We ran LDA on Mo2TaC2 (P4/mbm, tetragonal) and found that its N(E) within ~0.4 eV of EF is 0.588 states/eV per atom.
We ran SOGGA on Fe3O4 (Amm2) and found that its N(E) within ~0.4 eV of EF is 0.620 states/eV per atom and its highest spin moment of any atom is 3.602 μB. In experiments on Fe3O4 (Fd-3m), the ordered moment is 3.7 μB (powder, for Fe, 298 K, B (octahedral) site, room temperature uncertain).
We ran r²SCAN on B(C) (site 1 of 2) in Al2Zr8C3N3 (P-3m1, trigonal) (1 in every 9 substituted) and found that its N(E) within ~0.4 eV of EF is 0.283 states/eV per atom.
When W(Nb) in NbTa2VC4 (R-3m, rhombohedral) (1 in every 4 substituted) is calculated with GGA-PBEsol, the N(E) within ~0.4 eV of EF is 0.379 states/eV per atom.